Relaxed structures from a DFT study of S on O's site next to S on O's site in SiO2 (P3221)

They can include metastable forms, forms that only their symmetry keeps from distorting, and reference structures, such as a clean host or a free molecule. Many lattices were held, and may come from another functional. Learned potentials proposed many of the starting structures, and made any amorphous part.

A supercell with the defect (94 O, 2 S and 48 Si atoms, charge +1, net moment 1 μB), relaxed in HSE06:
144
Lattice="-12.2981 4.2602 0 -2.4596 -12.7805 0 7.3788 4.2602 10.8321" pbc="T T T"
Si -6.03 -10.458 0.013
Si -13.497 -6.29 0.046
Si -8.537 2.246 0.05
O -4.64 -1.923 0.441
O -11.942 2.231 0.541
O -2.131 -6.055 0.643
O -7.063 -6.023 0.628
O -9.555 -1.759 0.64
O -7.075 2.52 0.65
O -4.609 -10.142 0.705
O -12.033 -6.071 0.678
O -4.613 -6.762 1.131
O -9.532 -6.748 1.075
O -11.99 -2.591 1.133
O -7.095 -2.535 1.132
O -2.2 -11.037 1.217
O -2.171 -2.444 1.168
O -4.601 1.846 1.154
O -9.484 1.735 1.28
Si -3.689 -2.254 1.69
Si -1.146 -6.626 1.78
Si -10.952 -6.512 1.78
Si -6.061 -6.515 1.793
Si -8.537 -2.257 1.789
Si -11.006 1.765 1.75
Si -6.055 2.04 1.806
Si -3.649 -10.742 1.856
O -1.707 -7.999 2.399
O -6.537 0.633 2.422
O -1.8 0.663 2.434
O -11.389 -7.917 2.479
O -6.587 -7.88 2.468
O -9.056 -3.618 2.465
O -4.121 -3.596 2.462
O -11.494 0.419 2.458
O -3.817 -0.996 2.693
O -10.88 -5.405 2.947
O -5.987 -5.381 2.935
O -8.429 -1.119 2.925
O -1.082 -5.561 2.993
O -6.013 3.152 2.972
O -3.524 -9.711 3.09
S 0.823 -0.948 3.174
Si -2.868 0.037 3.464
Si -7.537 -8.489 3.624
Si -2.615 -8.501 3.637
Si -0.179 -4.406 3.622
Si -9.98 -4.251 3.619
Si -5.074 -4.237 3.596
Si -7.476 0.001 3.568
Si -9.771 4.446 3.772
O -3.562 -7.334 4.213
O -1.162 -3.247 4.176
O -6.029 -3.111 4.235
O -8.416 1.159 4.191
O -3.71 1.195 4.183
O -8.488 -7.352 4.252
O -10.946 -3.136 4.268
O 1.743 1.413 4.414
O -2.105 -0.806 4.612
O -1.648 -8.976 4.842
O -9.057 -4.859 4.791
O -4.154 -4.85 4.774
O 0.737 -4.917 4.836
O -6.577 -0.613 4.758
O -4.173 3.674 4.813
O -8.912 3.637 4.85
Si -1.433 -2.097 5.255
Si -8.559 -6.249 5.429
Si -3.645 -6.243 5.402
Si -6.095 -2.007 5.407
Si -8.399 2.207 5.405
Si -3.637 2.27 5.388
Si 1.27 -6.31 5.458
Si 1.395 2.496 5.561
S 0.404 -1.194 5.85
O -2.133 2.452 5.935
O -6.947 2.411 6.032
O -7.112 -6.03 6.09
O -2.191 -6.002 6.053
O -9.582 -1.784 6.101
O -4.645 -1.806 6.079
O 2.763 2.802 6.332
O -2.214 -2.617 6.547
O -4.648 -6.761 6.558
O 0.253 -6.807 6.604
O 2.92 -2.622 6.57
O -7.105 -2.492 6.56
O -4.524 1.735 6.627
O 0.318 1.884 6.591
O -7.131 6.027 6.564
Si -6.093 -6.533 7.233
Si -1.207 -6.522 7.219
Si -8.542 -2.261 7.237
Si -3.65 -2.296 7.246
Si -5.994 1.936 7.246
Si -1.179 2.044 7.169
Si 1.509 -2.372 7.276
Si 3.788 2.062 7.335
O 0.773 -3.705 7.746
O -1.648 0.641 7.809
O -1.766 -7.878 7.872
O -9.023 -3.648 7.894
O -6.526 0.563 7.893
O 3.195 0.653 7.858
O -4.144 4.87 7.894
O -4.155 -3.644 7.951
O -3.493 -1.139 8.349
O -1.218 3.175 8.32
O -6.018 -5.419 8.398
O -1.113 -5.397 8.376
O 3.835 -5.39 8.386
O -5.996 3.073 8.383
O 1.572 -1.328 8.485
O 3.977 3.052 8.584
Si -0.144 -4.268 8.975
Si -7.508 -0.011 9.041
Si -2.571 0.019 8.98
Si -5.094 4.235 9.032
Si -0.234 4.248 9.012
Si 2.423 -8.514 9.117
Si -5.112 -4.285 9.081
Si 2.356 -0.032 9.055
O -1.027 -3.081 9.598
O 3.866 -3.092 9.639
O 1.256 0.996 9.619
O -3.516 1.149 9.628
O -6.098 5.349 9.635
O -6.06 -3.154 9.722
O -1.129 5.368 9.745
O 1.488 -7.379 9.76
O 0.825 -4.863 10.113
O -1.625 -0.593 10.136
O 0.719 3.537 10.097
O -6.621 -0.645 10.23
O 3.329 -0.57 10.223
O -4.181 3.623 10.219
O 5.879 3.666 10.238
O -4.204 -4.916 10.26
Si 1.235 2.16 10.74
Si -1.12 -1.979 10.777
Si 3.792 -1.996 10.826
Si -3.623 2.233 10.817
Si 6.22 2.2 10.803
